DFT results

| Crystal | Space group | System | Theory | Remark | Theoretical bandgap [eV] | experiment |
|---|---|---|---|---|---|---|
| LaRhP | P6$_{3}$/mmc, No. 194 | - | DFT-HSE06 | - | 0.00 | LaRhP (I41md): band gap 0 eV (a metal, no gap) |
| RbInI2 | C2/c | - | BLYP | - | 2.27 | - |
| CuPS | Pnma, No. 62 | - | HSE12s | doubtful | 0.61 | - |
| Rh$_{2}$PtNiAl$_{4}$ | R-3m, No. 166 | +3% shear deformation between [1-100] and [0001] | DFT-HSE06 | - | 0.00 | - |
| BiSbIn2O6 | R3 | - | r2SCAN50 | - | 7.50 | - |
| La$_{2}$ZnSi | Fm-3m, No. 225 | - | DFT-PBEsol | - | 0.00 | - |
| CaCu$_{2}$Ga$_{3}$ | P6/mmm, No. 191 | - | DFT-HSE06 | - | 0.00 | - |
| Ru$_{7}$Al | Fm-3m, No. 225 | - | DFT-r2SCAN | - | 0.00 | - |
| ordered Hg$_{0.5}$Mg$_{0.5}$Se | P3m1, No. 156 | - | DFT-HSE06 | - | 0.94 | - |
| clausthalite (PbSe) | - | uniaxial strain ∥ [111]: -3.6% | DFT-r2SCAN | - | 0.31 | unstrained PbSe (halite, Fm-3m): band gap 0.26 eV (298 K) |
| BaMnWO$_{6}$ | P312, No. 149 | uniaxial strain ∥ [11-20]: +1% | DFT-HSE06 | - | 3.70 | - |
| LiFeF$_{6}$ | R-3, No. 148 | - | PBEsol+SOC | - | 1.48 | - |
| CdTlPSe | R3m, No. 160 | - | DFT-HSE06 | - | 0.27 | - |
| BaAu$_{2}$Te$_{2}$ | P-3m1, No. 164 | - | rev-vdW-DF2 | - | 0.00 | - |
| Cd$_{4}$SnS$_{3}$Se$_{2}$ | Imm2, No. 44 | same cell size and shape as Pb$_{4}$SnS$_{3}$Se$_{2}$ | DFT-HSE06 | doubtful | 0.73 | - |
| Ba2SrAu | P4/mmm | - | DFT-r2SCAN | - | 0.00 | - |
| Tl2S | P-3m1 | on the lattice of Tl2Se | DFT-HSE06 | - | 0.74 | unstrained Tl2S (R-3): band gap 1.0 eV (approximate) |
| HfTi$_{2}$N | Cmmm, No. 65 | - | BEEF-vdW | - | 0.00 | - |
| Ta$_{2}$TiAl$_{9}$ | Fmmm, No. 69 | - | optB88-vdW | - | 0.00 | - |
| Mo$_{2}$Ru$_{3}$ | I4/mmm, No. 139 | - | DFT-HSE06 | - | 0.00 | - |
| Mg$_{3}$Se$_{2}$Te | Imm2, No. 44 | - | DFT-HSE06 | - | 2.92 | - |
| TaMo$_{5}$ | P2/m, No. 10 | - | HSE12s | - | 0.00 | - |
| RbGaBrCl$_{2}$ | P1, No. 1 | - | DFT-HSE06 | - | 4.75 | - |
| C$_{2}$H$_{3}$AgClN | P2$_{1}$/m, No. 11 | under an applied pressure of 6 GPa | GW (G0W0 from r2SCAN) | - | 4.87 | - |